Calculations on near-interface H interstitial in Si2N2O/Si(001) (host a-Si2N2O, depth from interface 2: 4.5 Å, bonded neighbors: 1 N at q = +1, 2 Si at q = -1) with TASK (remark: one site in one model; shallow levels aren't counted; its depth differs with its charge) yield a q for all EF within the Si band gap of 1 e.
Calculations on gaseous GeF3I (name: trifluoroiodogermane) with ωB97M-V//ωB97X-D3(BJ) yield an I(5p) character of the attached electron's orbital at the anion's equilibrium geometry of 39 %, a Ge(4s) character of the attached electron's orbital at the anion's equilibrium geometry of 32 %, a F(2p) character of the attached electron's orbital at the anion's equilibrium geometry of 15 %, a Ge(4p) character of the attached electron's orbital at the anion's equilibrium geometry of 9 % and a root-mean-square (RMS) radius of the orbital occupied by the extra electron in the geometry-optimized anion of 2.2 Å.
With rev-vdW-DF2, we obtain for the dissociation of adsorbed HI into adsorbed H and I on Mo(321) (remark: the saddle is mainly another motion than the bond's breaking) a r(I···H) of the scissile bond in the transition structure of 1.71 Å, a rigid-slab imaginary frequency at the first-order saddle point, given as a positive number of 21 cm-1, a net atomic Bader charges summed over the adsorbate in the transition state of -0.07 e and a ΔE_ZPE‡ for the forward reaction of -0.01 eV.
Calculations on B2 rhodium aluminide with r2SCAN+rVV10 yield a relaxed volume difference with respect to the rev-vdW-DF2 value of -1.8 %.
Calculations on the reaction O-H* + HfCl4 → O-HfCl3* + HCl at a full inhibitor layer of iodoethane (bound by EtI → C2H5* + I*; 1.7 per nm²) on a-HfO2 (6.7 OH/nm²) (lateral cell area 1.19 nm², under 10 Pa of gas) with transition-state theory on r2SCAN+rVV10 (remark: not checked against measurements; one patch of a glass that a learned potential made; with estimated vibrations) yield a log10 of the net rate per site in s⁻¹ at 150 °C, for this reaction in the absence of competing ones of -1.1, a log10 of the net rate per site in s⁻¹ at 250 °C, for this reaction in the absence of competing ones of 1.6 and a log10 of the net rate per site in s⁻¹ at 350 °C, for this reaction in the absence of competing ones of 3.0.
With PBEsol ΔSCF on r2SCAN geometries, we obtain for N on S's site next to N on S's site in 2H-MoS2 [P63/mmc] (2H polytype, at the measured lattice, charge 0, atom: S with 3 Mo at 2.40 Å, 5.3 Å from the defect) (remark: such values missed their lab check, which had only other elements) a S 2p core-level shift (CLS) referenced to the ideal bulk crystal of 0.00 eV.
With LDA, we obtain for Hf-substituted SrHfO3 perovskite (1 Hf replacing Sr, 1 Sr vacancy, 8-f.u. cell) (lowest arrangement found, stress-free, space group Pmm2, pseudocubic axes a ≤ b ≤ c) (remark: the same calculation in PBEsol on the r2SCAN+rVV10 structure missed its lab check) an ion-clamped dielectric constant in the a direction of 4.50, a b-axis optical permittivity of 4.40 and a high-frequency dielectric constant along c of 4.44.
With LDA, we obtain for polar orthorhombic (Pca21) HfO2 with Y on 12.5% of the cation sites, Ti on 6.25% of the cation sites and compensating vacancies on 3.12% of the O sites (stress-free, one quasi-random Hf26Y4Ti2O62 cell) (remark: the polar phase is strongly distorted) a direction-averaged clamped-strain static permittivity of 23.3, a static dielectric constant for E ∥ a (long axis), clamped cell of 20.0, an ε22(0), electronic plus ionic, at fixed strain of 24.4 and a low-frequency dielectric constant along [001], the polar axis, at constant strain of 25.7.
With LAK on r2SCAN geometries, we obtain for an O atom (bonded to 1 Ga and 2 Zn; to 1 In, 1 Ga and 2 Zn without the defect; 3.56 Å from the defect) at interstitial H (charge -1; as a hydroxyl; nearest metals In at 2.5 Å, In at 2.5 Å, In at 2.7 Å, Zn at 2.8 Å and Zn at 2.8 Å) in amorphous InGaZnO4 (cooled at 3 K/ps) (remark: such values missed their lab check; a learned potential made the glass; it may ionize in a larger cell; metals trap two of the electrons, and in HSE06 such forms are almost never as stable as charge +1; includes a lasting rearrangement of the glass) a ¹⁷O C_Q of -5.73 MHz.
With r2SCAN+rVV10, we obtain for a Cl atom (bonded to Si, and to Zr of the surface) of intact adsorbed SiMe3Cl on clean monoclinic ZrO2(-111) slab (adsorbate coverage of 0.75 per nm²) (remark: at best metastable, as a reacted form is lower) a d_Cl-Si of 2.13 Å, a chlorine–zirconium bond distance to the surface of 2.99 Å and a height relative to the topmost heavy atom of the surface before adsorption of 1.5 Å.
With ωB97M-V/SMD//B3LYP-D4 with 12 explicit outer waters, we obtain for C2F3O2⁻ binding to [Fe(H2O)6]³⁺ in water (giving [Fe(C2F3O2)(H2O)5]²⁺ + H2O) (ligand, in any protonation state: trifluoroacetate) (remark: this method missed its lab check; the method's mean absolute error on like measurements is 1.8 log units) a decadic logarithm of the complexation constant at 25 °C of -0.1 and a standard Gibbs free energy of reaction at 25 °C of 0.4 kJ mol⁻¹.
With ωB97M-V/SMD//B3LYP-D4, we obtain for the aqueous cleavage of the Si-N bond of Si(OH)2-NH in the ring Si(OH)2NH(SiH2NH)3 (a cluster model of silicon nitride) by F⁻ (3 extra explicit H2O, [etchant] = 1 M, associative pathway) (remark: this method missed its lab check) a free energy of the third transition state (Si-N bond breaking with hydrogen transfer) with respect to the isolated reactants at 25 °C of 72.2 kJ mol⁻¹ and a relative free energy of the product complex (PC) at 25 °C, with the sum of the isolated reactants set to zero of 6.4 kJ mol⁻¹.
Calculations on a Ga atom (bonded to 4 O; 3.35 Å from the defect) at an O vacancy holding one H (charge +1; as H on metal; the missing O was bonded to 4 Zn; nearest metals Zn at 1.9 Å, Zn at 2.1 Å, Zn at 2.4 Å, Zn at 2.8 Å and Zn at 2.9 Å) in a-InGaZnO (In:Ga:Zn = 1:1:4) with r2SCAN (remark: not checked against measurements; a learned potential made the glass; without the cell's charged background, about 0.2 eV higher per unit of positive charge; with the core hole its sign may differ) yield an initial-state Ga 1s binding energy relative to the average for gallium in the defect-free film of -0.12 eV and a Ga 1s binding energy shift in the initial-state approximation, relative to the same atom without the defect of 0.04 eV.
Calculations on the reaction HCl(g) → Cl(surface) + 1/2 H2(g) on initially bare Si(100), with buckled dimers (p(2×2)), after adsorbing 1.7 Cl per nm² (1.18 nm² cell) with HSE06//r2SCAN+rVV10 (remark: r2SCAN+rVV10 missed its lab check on metals) yield an integral reaction energy at this coverage, averaged from zero coverage of -1.69 eV.
Calculations on the NH3 + Cl → NH2 + HCl reaction with all species adsorbed on Rh(111) with optB88-vdW//rev-vdW-DF2 (remark: not checked against measurements) yield a ΔEr (each adsorbed species calculated separately) of 1.62 eV.
With r2SCAN-D4//ωB97X-D3(BJ), we obtain for the gas-phase electron-impact dissociative ionization FNO + e⁻ → O⁺ + NF + 2e⁻ (remark: not checked against measurements) a thermochemical reaction threshold ΔE(0 K) of 19.43 eV.
Calculations on an O atom (of a hydroxyl; neighbours Ga at 1.85 Å (which has 4 O), Ga at 1.97 Å (4 O); H at 0.984 Å; 0.98 Å from the defect) at interstitial H (charge -1; as a hydroxyl; nearest metals Ga at 2.5 Å, Ga at 2.5 Å, Zn at 2.9 Å, Ga at 3.0 Å and Ga at 3.2 Å) in amorphous oxide of Ga and Zn in the atomic ratio 2:1 with HSE06 ΔSCF on r2SCAN geometries (remark: a learned potential made the glass; metals trap two of the electrons, and in HSE06 such forms are almost never as stable as charge +1; includes a lasting rearrangement of the glass; without the cell's charged background, about 0.2 eV higher per unit of positive charge) yield an O 1s chemical shift in binding energy, referenced to the average of all O sites in the defect-free film of 1.56 eV.
Calculations on an interstitial Al atom in cubic boron nitride [F-43m] (defect charge of +3) with HSE06 yield a shortest Al–N interatomic distance of 1.73 Å, a radial force constant of the shortest Al–N pair of 25.3 eV/Å², an Al–N distance (2nd to 4th nearest N atoms) of 1.75 Å and an Al–N stretching force constant for the 2nd to 4th nearest N atoms of 22.5 eV/Å².
With HSE06, we obtain for interstitial Ar in cubic Y2O3 [Ia-3] (remark: the carriers may be the host's own; a lower state may be missing; the guest may have taken a host atom's site; the host's gap may be too narrow; this method missed its lab check) a (0/2+) thermodynamic transition level above the valence band edge of 1.05 eV and a (0/2+) thermodynamic transition level below the conduction band edge of 4.60 eV.
With r2SCAN+rVV10, we obtain for a freestanding (111)-oriented Hf0.5Zr0.5O2 thin film 2 cation layers thick, cut from the ferroelectric orthorhombic Pca2_1 phase (1 × (F⁻ adsorbate on the positive side, substitutional F at an O site on the negative side) per 45 Å² cell, Hf and Zr occupying alternate planes, polar along c) (remark: not checked against measurements) a ⟨d_bond⟩ in cation layer 1 from the P+ face of 2.113 Å and a ⟨d_bond⟩ in cation layer 2 from the P+ face of 2.111 Å.
With ωB97X-D3(BJ), we obtain for the gas-phase reaction Hf(CH3O)(MeCp)2(CH3) + Si(NH2)4 → Hf(MeCp)2(CH3)(NH2) + Si(NH2)3(OCH3) (second reactant: a molecular model of an amino group; surface modeled: silicon nitride) an entropy of the singlet transition state for step 1 of 2 relative to the separated reactants at 298 K and 1 bar of -221.7 J/(mol K) and a ΔE_ZPE (separated reactants → transition state of singlet step 1 of 2) of 13.4 kJ mol⁻¹.
With transition-state theory with Eckart tunneling on r2SCAN-D4//ωB97X-D3(BJ), we obtain for the gas-phase reaction Ru(tmm)(CO)2 + Si(NH2)(OSiH3)3 → RuH(NHSi(OSiH3)3)(tmm)(CO)2 (second reactant: a molecular model of an amino group on oxide; surface modeled: silicon oxynitride; tmm: trimethylenemethane) (remark: not checked against measurements; in ωB97M-V at 300 °C it's limited by the product's own Gibbs energy, so only an upper bound; the pair has a much lower bound form, so the molecule may stay on the site instead; a species has a lower, rearranged form; needs a change of spin, so may be far slower; a species is a high-lying triplet, not what would really form) a log10 of the high-pressure-limit rate constant (cm³ molecule⁻¹ s⁻¹) for the singlet pathway at 100 °C of -33.2, a log10 of the high-pressure-limit rate constant (cm³ molecule⁻¹ s⁻¹) for the singlet pathway at 200 °C of -29.5, a log10 of the high-pressure-limit rate constant (cm³ molecule⁻¹ s⁻¹) for the singlet pathway at 300 °C of -27.0 and a log10 of the high-pressure-limit rate constant (cm³ molecule⁻¹ s⁻¹) for the singlet pathway at 400 °C of -25.3.
With binary-encounter-Bethe (BEB) theory on Hartree-Fock orbitals with an ωB97M-V threshold, we obtain for gaseous TaCl4(NH2) (name: amidotetrachlorotantalum) (remark: not checked against measurements; Hartree-Fock's electronic state may differ from DFT's) a 12 eV total electron ionisation (EI) cross-section of 0.140 Å², a 15 eV total electron ionisation (EI) cross-section of 1.66 Å², a 20 eV total electron ionisation (EI) cross-section of 6.03 Å², a 30 eV total electron ionisation (EI) cross-section of 12.0 Å², a 50 eV total electron ionisation (EI) cross-section of 16.8 Å² and a 70 eV total electron ionisation (EI) cross-section of 17.9 Å².
With r2SCAN, we obtain for Si-terminated MnP-type NiSi(001) roughened by 0.5 monolayer of its own atoms on random lattice sites (2 samples averaged, outermost atomic plane 0.59 Å from the next (Ni) plane at cleavage, simulation cell area 103 Å²) (remark: not checked against measurements; the bare face reconstructs in this cell) a share of surface-reflected electrons that conserve k∥ of 0.45 and an electron interband reflection coefficient of 0.39.
With LAK + Boltzmann transport with a constant mean free path, we obtain for hexagonal Be5Hf [P6/mmm] (r2SCAN-relaxed structure) (remark: the same calculation in r2SCAN missed its lab check) a nH(295 K) from the magnitude of the mean Hall coefficient of 1.37 ×10²² cm⁻³ and a carrier Hall mobility normalised to a mean free path of 1 nm at 295 K of 2.54 cm²/Vs.
Calculations on AlH(CH3)Cl adsorbed on Al/Co-terminated CoAl(110) with RPBE//rev-vdW-DF2 (remark: the same calculation in rev-vdW-DF2 missed its lab check; some starts fell apart, so it may be short-lived) yield an E_ads (negative if bound) of -1.96 eV and a formation energy relative to Al(s), CH4(g), HCl(g) and H2(g) of -1.95 eV.
Calculations on an interstitial Fe atom in wurtzite gallium(III) nitride [P63mc] (charge +3, spin 5/2, about C3v symmetry, nucleus: Ga with 4 N at 1.88 to 2.06 Å and 1 Fe at 2.54 Å, 2.54 Å from the atom with the most spin, mean of 3 alike) with r2SCAN on HSE06 geometries (remark: the isotropic part lacks core polarization; in a test radical the isotropic part was over 25% off the all-electron value) yield an isotropic hf interaction constant a of ⁶⁹Ga of -8.31 MHz and a ⁶⁹Ga anisotropic hyperfine parameter b (A∥ = a + 2b) of -0.54 MHz.
Calculations on ZrO2 in the polar orthorhombic Pca2_1 structure with Gd replacing 3.12% and Ga replacing 3.12% of the cations, charge-balanced by vacancies on 1.56% of the O sites (zero stress, one Zr30GdGaO63 special quasirandom structure (SQS)) with r2SCAN (remark: not checked against measurements) yield a mean high-frequency relative permittivity of 4.97.
Calculations on substitutional Ti on the Al site in tetragonal copper dialuminide [I4/mcm] (θ-phase supercell with 96 lattice sites) with r2SCAN yield a maximum principal value of the elastic dipole Pij of 2.4 eV.
Calculations on a two-atom system of uncharged Rb and Hg in free space (energetically lowest electronic state obtained) with scalar-relativistic r2SCAN yield an energy difference ΔE between the second-lowest and lowest electronic configurations found at a separation of 1.8 Å of 0.46 eV, an energy difference ΔE between the second-lowest and lowest electronic configurations found at a separation of 2 Å of 0.27 eV, an energy difference ΔE between the second-lowest and lowest electronic configurations found at a separation of 2.2 Å of 0.11 eV, an energy difference ΔE between the second-lowest and lowest electronic configurations found at a separation of 2.4 Å of 0.04 eV, an energy difference ΔE between the second-lowest and lowest electronic configurations found at a separation of 2.6 Å of 0.20 eV and an energy difference ΔE between the second-lowest and lowest electronic configurations found at a separation of 2.8 Å of 0.35 eV.
With ωB97M-V//ωB97X-D3(BJ), we obtain for the gas-phase dissociation Fe(CO)4(NH3)⁻ (in loosely held pieces) → Fe(CO)3(NH3)⁻ + CO (remark: not checked against measurements; the double hybrid and the other functionals disagree; spin-contaminated) a 0 K dissociation energy of 1.74 eV.
With r2SCAN, we obtain for substitutional Ru on the Ta site in B-tantalum(V) oxide [C2/c] a Ru–O nearest-neighbour bond length for charge +3 of 1.74 Å, an off-center distance of the Ru dopant, charge state +3 of 0.11 Å, a Ru–O nearest-neighbour bond length for charge +2 of 1.78 Å, an off-center distance of the Ru dopant, charge state +2 of 0.10 Å, a Ru–O nearest-neighbour bond length for charge -1 of 1.84 Å and an off-center distance of the Ru dopant, charge state -1 of 0.13 Å.